Computed values

AuCu2Sn3 (P-3m1); r²SCAN; computed band gap 0.00 eV